Computed values

| Crystal | System | Functional | Remark | Defect charge q stable over the whole Si0.25Ge0.75 bandgap [e] |
|---|---|---|---|---|
| intact Si-Si bond near the interface of SiO2 atop strain-relaxed Si0.25Ge0.75(001) | 0.7 Å into the Si0.25Ge0.75 from interface 2, at a site bonded to 2 Ge + 1 O + 1 Si | TASK | one site in one model; shallow levels aren't counted | 0.00 |